Relaxed structures from a DFT study of the ligand transfer F* + SnCl4 → Cl* + SnFCl3, which hands Cl to a top Zn atom (originally bonded to 5 F) on ZnF2(110)

They can include metastable forms and reference structures, such as a clean host or a free molecule. Learned potentials proposed many of the starting structures, and made any amorphous part.

A slab (Cl4F96SnZn48), relaxed in r2SCAN+rVV10 with the first 40 atoms held:
149
Lattice="13.2354 0 0 6.6177 12.4841 0 0 0 27.5" pbc="T T F"
F 0.038 0 6
F 6.654 0 6
F 6.655 3.121 6
F 13.273 3.121 6
F 6.655 6.242 6
F 13.272 6.242 6
F 6.656 9.364 6
F 13.272 9.363 6
F 4.474 1.561 6.997
F 11.092 1.561 6.997
F 4.474 4.682 6.997
F 11.091 4.682 6.997
F 4.474 7.803 6.997
F 11.091 7.803 6.997
F 11.091 10.924 6.997
F 17.709 10.924 6.997
Zn 6.56 1.561 7.133
Zn 13.178 1.561 7.133
Zn 6.56 4.682 7.133
Zn 13.178 4.682 7.133
Zn 6.56 7.803 7.133
Zn 13.178 7.803 7.133
Zn 6.56 10.924 7.133
Zn 13.178 10.924 7.133
F 2.024 1.561 7.246
F 8.642 1.561 7.245
F 8.642 4.682 7.246
F 15.259 4.682 7.246
F 8.642 7.803 7.246
F 15.259 7.803 7.245
F 8.642 10.924 7.246
F 15.259 10.924 7.246
Zn 3.267 0 7.311
Zn 9.885 0 7.311
Zn 3.267 3.121 7.311
Zn 9.884 3.121 7.311
Zn 9.884 6.242 7.311
Zn 16.502 6.242 7.311
Zn 9.884 9.363 7.311
Zn 16.502 9.363 7.311
F 13.09 3.122 8.55
F 13.078 6.258 8.53
F 13.081 9.35 8.531
F 13.081 0.005 8.555
F 6.475 3.117 8.557
F 6.465 6.244 8.559
F 6.47 9.36 8.56
F 13.077 12.482 8.551
F 3.387 0.012 9.262
F 3.384 3.105 9.261
F 9.986 3.136 9.274
F 3.34 6.293 9.271
F 10.025 6.26 9.292
F 10.03 9.313 9.274
F 16.565 9.346 9.292
F 16.617 12.471 9.273
F 14.55 4.661 10.421
F 7.92 10.929 10.434
F 14.545 10.95 10.438
Zn 6.6 0.025 10.547
F 1.314 1.541 10.465
F 7.93 1.568 10.459
Zn 13.227 3.096 10.546
Zn 3.313 4.682 10.508
F 7.931 4.695 10.471
Zn 13.215 6.198 10.471
F 7.936 7.793 10.492
Zn 13.22 9.407 10.473
Zn 9.903 10.917 10.514
Zn 3.299 1.558 10.579
Zn 9.917 1.563 10.551
F 11.903 1.554 10.648
Zn 6.62 3.132 10.564
F 11.903 4.649 10.61
F 5.297 4.67 10.618
Zn 9.909 4.7 10.612
Zn 6.596 6.249 10.564
F 14.515 7.802 10.582
Zn 6.61 9.357 10.565
F 11.896 10.946 10.612
Zn 16.538 10.911 10.607
F 18.524 10.919 10.643
Zn 19.83 12.474 10.563
F 5.284 1.58 10.659
F 5.283 7.812 10.656
Zn 9.924 7.768 10.669
F 11.944 7.804 10.715
Zn 16.528 7.838 10.673
F 3.315 6.177 11.827
F 9.789 9.417 11.833
F 9.845 0.015 11.872
F 3.213 3.133 11.853
F 9.854 3.11 11.874
F 9.856 12.469 11.856
F 9.86 6.199 11.962
F 16.513 9.419 11.954
F 13.283 6.03 12.479
F 13.326 9.571 12.483
F 6.693 0.061 12.553
F 6.743 3.142 12.574
F 13.357 3.059 12.553
F 6.674 6.239 12.569
F 6.701 9.371 12.569
F 6.687 12.462 12.575
Zn 13.246 7.8 13.35
F 11.262 7.881 13.442
F 15.229 7.726 13.471
Zn 3.345 3.122 13.806
Zn 9.955 3.137 13.829
Zn 3.338 6.237 13.793
Zn 9.918 9.367 13.796
Zn 9.931 12.481 13.811
Zn 16.557 12.472 13.827
F 4.57 1.544 13.915
F 11.187 1.575 13.947
Zn 13.3 4.603 13.941
F 11.28 4.672 13.95
Zn 13.227 11 13.94
Zn 13.262 1.536 14.014
Zn 6.655 1.583 14.013
F 4.568 4.662 13.953
Zn 6.693 4.695 14.005
F 4.515 7.781 13.963
Zn 6.634 7.801 13.989
F 8.748 7.827 14.027
Zn 6.593 10.908 14.007
F 11.194 10.898 13.963
F 17.719 10.903 14.038
F 8.732 1.549 14.107
F 2.115 1.575 14.089
F 8.8 4.696 14.145
F 15.332 4.701 14.091
Zn 10.069 6.297 14.054
Zn 16.428 9.308 14.05
F 8.723 10.943 14.093
F 15.237 10.945 14.07
F 13.416 6.497 14.991
F 13.067 9.094 14.986
F 6.601 3.135 15.142
F 13.253 3.127 15.147
F 6.624 6.25 15.131
F 6.579 9.35 15.131
F 13.158 12.478 15.144
F 19.81 12.47 15.144
Cl 10.812 7.135 16.254
Cl 15.686 8.447 16.266
Sn 13.245 7.798 16.629
Cl 13.794 6.036 18.022
Cl 12.676 9.577 17.993

A slab (Cl4F96SnZn48), relaxed in r2SCAN+rVV10 with the first 40 atoms held:
149
Lattice="13.2354 0 0 6.6177 12.4841 0 0 0 27.5" pbc="T T F"
F 0.038 0 6
F 6.654 0 6
F 6.655 3.121 6
F 13.273 3.121 6
F 6.655 6.242 6
F 13.272 6.242 6
F 6.656 9.364 6
F 13.272 9.363 6
F 4.474 1.561 6.997
F 11.092 1.561 6.997
F 4.474 4.682 6.997
F 11.091 4.682 6.997
F 4.474 7.803 6.997
F 11.091 7.803 6.997
F 11.091 10.924 6.997
F 17.709 10.924 6.997
Zn 6.56 1.561 7.133
Zn 13.178 1.561 7.133
Zn 6.56 4.682 7.133
Zn 13.178 4.682 7.133
Zn 6.56 7.803 7.133
Zn 13.178 7.803 7.133
Zn 6.56 10.924 7.133
Zn 13.178 10.924 7.133
F 2.024 1.561 7.246
F 8.642 1.561 7.245
F 8.642 4.682 7.246
F 15.259 4.682 7.246
F 8.642 7.803 7.246
F 15.259 7.803 7.245
F 8.642 10.924 7.246
F 15.259 10.924 7.246
Zn 3.267 0 7.311
Zn 9.885 0 7.311
Zn 3.267 3.121 7.311
Zn 9.884 3.121 7.311
Zn 9.884 6.242 7.311
Zn 16.502 6.242 7.311
Zn 9.884 9.363 7.311
Zn 16.502 9.363 7.311
F 13.09 -0.001 8.55
F 6.464 6.255 8.531
F 6.46 9.348 8.53
F 6.475 0.005 8.557
F 6.46 3.124 8.551
F 13.081 3.117 8.555
F 13.088 6.246 8.56
F 13.084 9.361 8.559
F 3.384 0.017 9.261
F 3.387 3.11 9.262
F 10 3.134 9.273
F 3.413 6.292 9.273
F 9.947 6.259 9.292
F 9.957 9.313 9.272
F 16.643 9.345 9.292
F 16.605 12.469 9.273
F 7.928 4.655 10.439
F 14.538 4.677 10.434
F 7.932 10.944 10.422
Zn 13.228 0.025 10.547
F 1.314 1.58 10.465
F 7.93 1.553 10.458
Zn 6.601 3.096 10.546
Zn 3.285 4.689 10.514
Zn 6.603 6.199 10.473
F 14.554 7.813 10.493
Zn 6.597 9.407 10.471
Zn 9.931 10.924 10.508
F 14.549 10.91 10.47
Zn 3.3 1.563 10.58
Zn 9.918 1.558 10.551
F 11.903 1.568 10.648
Zn 13.212 3.132 10.563
F 5.279 4.659 10.612
Zn 9.921 4.695 10.607
F 11.906 4.686 10.643
Zn 13.228 6.248 10.565
F 7.898 7.803 10.583
Zn 13.214 9.357 10.564
F 11.915 10.935 10.618
Zn 16.527 10.905 10.611
F 18.521 10.956 10.611
Zn 13.238 12.474 10.564
F 5.285 1.541 10.659
F 5.327 7.801 10.715
Zn 9.911 7.768 10.672
F 11.901 7.793 10.656
Zn 16.543 7.837 10.67
F 16.408 6.188 11.835
F 9.933 9.429 11.827
F 9.855 0.011 11.873
F 3.239 3.137 11.856
F 9.846 3.106 11.872
F 9.831 12.473 11.853
F 9.896 6.187 11.954
F 16.48 9.407 11.962
F 6.708 6.034 12.483
F 6.665 9.575 12.48
F 0.121 0.061 12.553
F 6.694 3.058 12.552
F 13.305 3.143 12.575
F 13.32 6.233 12.569
F 13.292 9.366 12.569
F 13.362 12.462 12.574
F 4.646 7.723 13.444
Zn 6.628 7.804 13.351
F 8.612 7.879 13.472
Zn 3.346 -0.001 13.806
Zn 3.314 3.124 13.812
Zn 9.94 3.133 13.827
Zn 16.537 6.238 13.798
Zn 9.955 9.368 13.793
Zn 16.573 12.469 13.827
F 11.188 1.547 13.945
F 4.571 1.577 13.914
Zn 6.611 4.604 13.938
Zn 6.683 11.002 13.943
Zn 6.656 1.537 14.013
Zn 13.263 1.585 14.014
F 4.578 4.707 13.963
F 11.103 4.703 14.04
Zn 13.213 4.697 14.007
F 11.134 7.825 13.961
Zn 13.253 7.804 13.989
F 15.367 7.778 14.028
F 11.186 10.942 13.955
Zn 13.311 10.909 14.005
F 17.898 10.933 13.954
F 2.116 1.546 14.089
F 8.733 1.571 14.107
F 8.621 4.66 14.069
F 15.342 4.662 14.093
Zn 9.811 6.298 14.05
Zn 16.687 9.308 14.056
F 8.714 10.905 14.092
F 15.418 10.909 14.145
F 6.455 6.507 14.988
F 6.799 9.106 14.99
F 6.542 3.127 15.143
F 13.194 3.135 15.144
F 13.197 6.255 15.131
F 13.243 9.354 15.131
F 6.637 12.478 15.147
F 13.219 12.47 15.142
Cl 9.073 7.158 16.265
Cl 17.434 8.47 16.258
Sn 6.634 7.805 16.63
Cl 6.065 6.028 17.997
Cl 7.176 9.573 18.017

A slab (Cl4F96SnZn48), relaxed in r2SCAN+rVV10 with the first 40 atoms held:
149
Lattice="13.2354 0 0 6.6177 12.4841 0 0 0 27.5" pbc="T T F"
F 0.038 0 6
F 6.654 0 6
F 6.655 3.121 6
F 13.273 3.121 6
F 6.655 6.242 6
F 13.272 6.242 6
F 6.656 9.364 6
F 13.272 9.363 6
F 4.474 1.561 6.997
F 11.092 1.561 6.997
F 4.474 4.682 6.997
F 11.091 4.682 6.997
F 4.474 7.803 6.997
F 11.091 7.803 6.997
F 11.091 10.924 6.997
F 17.709 10.924 6.997
Zn 6.56 1.561 7.133
Zn 13.178 1.561 7.133
Zn 6.56 4.682 7.133
Zn 13.178 4.682 7.133
Zn 6.56 7.803 7.133
Zn 13.178 7.803 7.133
Zn 6.56 10.924 7.133
Zn 13.178 10.924 7.133
F 2.024 1.561 7.246
F 8.642 1.561 7.245
F 8.642 4.682 7.246
F 15.259 4.682 7.246
F 8.642 7.803 7.246
F 15.259 7.803 7.245
F 8.642 10.924 7.246
F 15.259 10.924 7.246
Zn 3.267 0 7.311
Zn 9.885 0 7.311
Zn 3.267 3.121 7.311
Zn 9.884 3.121 7.311
Zn 9.884 6.242 7.311
Zn 16.502 6.242 7.311
Zn 9.884 9.363 7.311
Zn 16.502 9.363 7.311
F 13.091 3.123 8.55
F 13.079 6.257 8.53
F 13.083 9.351 8.532
F 13.081 0.005 8.555
F 6.475 3.117 8.557
F 6.466 6.244 8.559
F 6.471 9.36 8.559
F 13.077 12.482 8.552
F 3.387 0.012 9.262
F 3.383 3.105 9.261
F 9.987 3.137 9.274
F 3.339 6.292 9.272
F 10.025 6.259 9.292
F 10.03 9.313 9.272
F 16.564 9.347 9.292
F 16.617 12.472 9.273
F 14.549 4.663 10.424
F 7.919 10.929 10.434
F 14.546 10.95 10.439
Zn 6.6 0.025 10.547
F 1.314 1.541 10.466
F 7.93 1.569 10.459
Zn 13.228 3.096 10.547
Zn 3.312 4.682 10.509
F 7.931 4.696 10.472
Zn 13.214 6.199 10.472
F 7.936 7.792 10.494
Zn 13.221 9.407 10.474
Zn 9.903 10.918 10.512
Zn 3.299 1.559 10.581
Zn 9.917 1.563 10.551
F 11.903 1.554 10.648
Zn 6.62 3.132 10.565
F 5.296 4.67 10.618
Zn 9.91 4.701 10.613
F 11.904 4.65 10.611
Zn 6.596 6.248 10.564
F 14.515 7.802 10.584
Zn 6.61 9.358 10.565
F 11.896 10.946 10.613
Zn 16.538 10.911 10.608
F 18.523 10.919 10.642
Zn 19.829 12.474 10.563
F 5.285 1.58 10.66
F 5.282 7.813 10.654
Zn 9.925 7.767 10.669
F 11.944 7.804 10.714
Zn 16.528 7.839 10.671
F 3.315 6.178 11.828
F 9.789 9.417 11.83
F 9.846 0.016 11.872
F 3.212 3.134 11.854
F 9.855 3.11 11.874
F 9.857 12.469 11.856
F 9.865 6.199 11.963
F 16.514 9.418 11.955
F 13.282 6.033 12.483
F 13.326 9.572 12.484
F 6.694 0.063 12.553
F 6.745 3.143 12.574
F 13.355 3.06 12.553
F 6.672 6.239 12.568
F 6.701 9.373 12.569
F 6.686 12.462 12.575
Zn 13.247 7.803 13.356
F 11.265 7.885 13.443
F 15.231 7.727 13.475
Zn 3.344 3.123 13.807
Zn 9.956 3.139 13.828
Zn 3.342 6.237 13.793
Zn 9.918 9.368 13.792
Zn 9.932 12.482 13.812
Zn 16.557 12.473 13.828
F 4.57 1.546 13.914
F 11.188 1.576 13.946
Zn 13.301 4.605 13.943
Zn 13.228 11.002 13.941
Zn 13.262 1.537 14.013
Zn 6.656 1.585 14.013
F 4.569 4.662 13.955
Zn 6.694 4.697 14.005
F 11.281 4.675 13.96
F 4.519 7.782 13.961
Zn 6.637 7.803 13.989
F 8.749 7.827 14.023
Zn 6.595 10.909 14.008
F 11.196 10.899 13.961
F 17.72 10.903 14.041
F 2.115 1.575 14.088
F 8.733 1.551 14.108
F 8.8 4.7 14.145
F 15.332 4.702 14.092
Zn 10.071 6.301 14.06
Zn 16.429 9.308 14.051
F 8.724 10.945 14.091
F 15.239 10.945 14.07
F 13.417 6.503 14.992
F 13.076 9.102 14.994
F 6.603 3.136 15.142
F 13.257 3.128 15.146
F 6.625 6.252 15.131
F 6.584 9.351 15.132
F 13.158 12.48 15.144
F 19.812 12.472 15.143
Cl 10.819 7.155 16.258
Cl 15.701 8.437 16.267
Sn 13.263 7.801 16.634
Cl 13.81 6.02 18.003
Cl 12.725 9.576 18.016

A slab (ClF95Zn48), relaxed in r2SCAN+rVV10 with the first 40 atoms held:
144
Lattice="13.2354 0 0 6.6177 12.4841 0 0 0 27.5" pbc="T T F"
F 0.038 0 6
F 6.654 0 6
F 6.655 3.121 6
F 13.273 3.121 6
F 6.655 6.242 6
F 13.272 6.242 6
F 6.656 9.364 6
F 13.272 9.363 6
F 4.474 1.561 6.997
F 11.092 1.561 6.997
F 4.474 4.682 6.997
F 11.091 4.682 6.997
F 4.474 7.803 6.997
F 11.091 7.803 6.997
F 11.091 10.924 6.997
F 17.709 10.924 6.997
Zn 6.56 1.561 7.133
Zn 13.178 1.561 7.133
Zn 6.56 4.682 7.133
Zn 13.178 4.682 7.133
Zn 6.56 7.803 7.133
Zn 13.178 7.803 7.133
Zn 6.56 10.924 7.133
Zn 13.178 10.924 7.133
F 2.024 1.561 7.246
F 8.642 1.561 7.245
F 8.642 4.682 7.246
F 15.259 4.682 7.246
F 8.642 7.803 7.246
F 15.259 7.803 7.245
F 8.642 10.924 7.246
F 15.259 10.924 7.246
Zn 3.267 0 7.311
Zn 9.885 0 7.311
Zn 3.267 3.121 7.311
Zn 9.884 3.121 7.311
Zn 9.884 6.242 7.311
Zn 16.502 6.242 7.311
Zn 9.884 9.363 7.311
Zn 16.502 9.363 7.311
F 13.097 6.259 8.536
F 13.079 12.469 8.543
F 13.084 0.003 8.554
F 6.469 3.115 8.553
F 13.083 3.112 8.553
F 6.462 6.246 8.554
F 6.462 9.364 8.554
F 13.101 9.371 8.556
F 9.959 0.005 9.271
F 3.377 3.103 9.264
F 9.994 3.132 9.265
F 3.338 6.253 9.27
F 10 6.293 9.29
F 10.019 9.325 9.293
F 16.559 9.365 9.271
F 10.025 12.461 9.271
F 7.928 1.58 10.431
F 14.556 4.648 10.393
Zn 6.604 0.035 10.502
F 1.313 1.545 10.47
F 7.914 4.692 10.466
Zn 13.211 6.204 10.491
F 7.924 7.809 10.513
Zn 6.598 9.367 10.549
Zn 13.203 9.368 10.54
F 7.921 10.924 10.463
F 14.526 10.916 10.537
Zn 3.296 1.551 10.563
F 5.283 1.578 10.631
Zn 9.914 1.572 10.564
Zn 6.602 3.14 10.564
Zn 13.225 3.101 10.564
Zn 3.291 4.673 10.558
F 5.263 4.672 10.605
Zn 9.911 4.705 10.559
F 11.913 4.65 10.606
Zn 6.594 6.25 10.551
F 5.263 7.81 10.606
F 14.522 7.826 10.563
Zn 16.524 7.803 10.567
Zn 9.918 10.898 10.562
Zn 16.525 10.931 10.561
F 18.497 10.942 10.601
Zn 19.836 12.475 10.556
F 11.897 1.548 10.656
F 11.941 7.809 10.678
F 11.944 10.928 10.723
Zn 9.912 7.799 10.765
F 3.271 -0.001 11.86
F 3.221 3.118 11.868
F 9.837 3.115 11.852
F 9.92 6.145 11.913
F 16.452 6.24 11.869
F 16.47 9.372 11.866
F 9.897 9.461 11.915
F 16.433 12.483 11.876
F 6.739 0.15 12.498
F 13.47 6.044 12.456
F 6.509 6.198 12.533
F 6.511 9.433 12.534
F 6.703 3.136 12.577
F 13.339 3.092 12.576
F 6.702 12.473 12.561
F 13.408 9.422 12.732
F 8.579 7.787 13.383
F 11.352 7.818 13.357
Zn 13.268 7.627 13.628
Zn 13.254 11.106 13.741
Zn 9.931 0.029 13.831
Zn 3.319 3.098 13.824
Zn 9.95 3.177 13.802
Zn 3.312 6.227 13.822
Zn 16.569 9.375 13.811
Zn 9.975 12.429 13.811
F 11.179 1.59 13.918
Zn 6.65 7.808 13.918
F 4.582 1.524 13.952
Zn 13.269 1.54 13.991
Zn 6.653 1.64 14.035
Zn 13.247 4.63 14.039
F 4.546 4.655 13.964
Zn 6.654 4.718 13.996
F 11.2 4.707 13.977
Zn 9.946 6.358 14.006
F 4.505 7.793 14.004
Zn 9.91 9.231 13.985
Zn 6.661 10.921 13.984
F 11.273 10.863 13.998
F 17.745 10.954 14.011
F 2.128 1.529 14.078
F 8.729 1.583 14.116
F 8.726 4.706 14.069
F 15.336 4.681 14.132
F 15.263 7.845 14.051
F 8.765 10.911 14.073
F 15.271 10.902 14.104
F 13.203 6.324 15.021
F 6.621 6.289 15.107
F 6.639 9.347 15.088
F 13.248 12.465 15.079
F 19.815 12.469 15.128
F 13.238 3.083 15.166
F 6.58 3.173 15.171
Cl 10.017 7.827 15.845

A slab (Cl4F96SnZn48), relaxed in r2SCAN+rVV10 with the first 40 atoms held:
149
Lattice="13.2354 0 0 6.6177 12.4841 0 0 0 27.5" pbc="T T F"
F 0.038 0 6
F 6.654 0 6
F 6.655 3.121 6
F 13.273 3.121 6
F 6.655 6.242 6
F 13.272 6.242 6
F 6.656 9.364 6
F 13.272 9.363 6
F 4.474 1.561 6.997
F 11.092 1.561 6.997
F 4.474 4.682 6.997
F 11.091 4.682 6.997
F 4.474 7.803 6.997
F 11.091 7.803 6.997
F 11.091 10.924 6.997
F 17.709 10.924 6.997
Zn 6.56 1.561 7.133
Zn 13.178 1.561 7.133
Zn 6.56 4.682 7.133
Zn 13.178 4.682 7.133
Zn 6.56 7.803 7.133
Zn 13.178 7.803 7.133
Zn 6.56 10.924 7.133
Zn 13.178 10.924 7.133
F 2.024 1.561 7.246
F 8.642 1.561 7.245
F 8.642 4.682 7.246
F 15.259 4.682 7.246
F 8.642 7.803 7.246
F 15.259 7.803 7.245
F 8.642 10.924 7.246
F 15.259 10.924 7.246
Zn 3.267 0 7.311
Zn 9.885 0 7.311
Zn 3.267 3.121 7.311
Zn 9.884 3.121 7.311
Zn 9.884 6.242 7.311
Zn 16.502 6.242 7.311
Zn 9.884 9.363 7.311
Zn 16.502 9.363 7.311
F 13.082 3.13 8.545
F 13.066 6.264 8.54
F 13.067 9.342 8.539
F 13.082 12.476 8.545
F 13.082 0.005 8.551
F 6.465 3.117 8.551
F 6.48 6.242 8.55
F 6.48 9.365 8.55
F 3.375 3.143 9.262
F 10.011 3.128 9.261
F 10.035 6.272 9.292
F 16.558 6.297 9.294
F 10.035 9.334 9.292
F 16.558 9.308 9.294
F 10.012 12.477 9.261
F 16.611 12.464 9.262
F 1.309 1.551 10.432
F 7.926 1.571 10.431
F 7.947 4.678 10.436
F 7.947 10.928 10.435
Zn 6.602 0.028 10.536
Zn 9.915 1.547 10.534
Zn 3.297 1.574 10.534
Zn 13.22 3.093 10.537
F 14.526 4.67 10.453
Zn 6.605 6.243 10.543
Zn 13.216 6.207 10.484
F 7.95 7.803 10.48
Zn 6.606 9.364 10.544
Zn 13.217 9.399 10.484
F 14.526 10.936 10.452
F 11.9 1.548 10.638
F 5.282 1.574 10.637
Zn 6.61 3.132 10.555
Zn 3.302 4.71 10.556
F 5.296 4.677 10.621
Zn 9.916 4.693 10.581
F 11.902 4.657 10.623
F 5.297 7.803 10.614
Zn 9.92 7.803 10.649
F 14.505 7.803 10.613
Zn 9.916 10.913 10.581
F 11.902 10.949 10.623
Zn 16.537 10.896 10.556
F 18.531 10.929 10.621
Zn 19.845 12.474 10.554
F 11.937 7.803 10.778
Zn 16.543 7.803 10.772
F 3.218 0.03 11.832
F 3.198 3.125 11.846
F 9.834 3.092 11.832
F 16.434 12.481 11.846
F 3.256 6.14 11.92
F 9.904 6.224 11.939
F 9.903 9.381 11.94
F 16.49 9.466 11.92
F 6.732 0.078 12.545
F 13.35 3.044 12.545
F 13.204 6.066 12.531
F 6.813 6.166 12.517
F 6.812 9.44 12.517
F 13.206 9.54 12.531
F 0.07 0.008 12.561
F 6.688 3.114 12.562
F 4.708 7.803 13.357
Zn 13.325 7.803 13.391
F 15.221 7.802 13.384
Zn 3.349 0.09 13.779
Zn 9.964 3.031 13.779
Zn 3.263 3.206 13.794
F 11.21 4.614 13.809
F 11.21 10.989 13.809
Zn 16.501 12.399 13.794
F 11.171 1.487 13.909
F 4.553 1.635 13.911
Zn 13.242 4.583 13.907
Zn 9.809 6.133 13.93
Zn 6.643 7.803 13.883
F 8.75 7.802 13.912
Zn 9.807 9.471 13.93
Zn 13.242 11.023 13.905
Zn 13.248 1.528 14.016
Zn 6.63 1.593 14.016
F 8.695 4.509 14.045
F 4.522 4.704 13.988
Zn 6.605 4.67 13.975
Zn 3.38 6.365 14.011
F 11.308 7.801 14.016
Zn 16.613 9.24 14.011
Zn 6.605 10.936 13.976
F 17.758 10.9 13.988
F 8.695 11.098 14.045
F 8.708 1.487 14.113
F 2.09 1.633 14.111
F 15.253 4.762 14.106
F 15.253 10.844 14.106
F 13.139 3.133 15.139
F 6.657 6.263 15.061
F 13.154 6.489 15.139
F 13.155 9.111 15.139
F 6.66 9.343 15.062
F 13.138 12.472 15.139
F 6.556 3.133 15.156
F 19.788 12.473 15.156
Cl 16.563 7.803 15.863
Sn 11.946 7.801 16.136
Cl 10.278 6.084 16.318
Cl 10.274 9.516 16.318
Cl 13.014 7.802 18.151
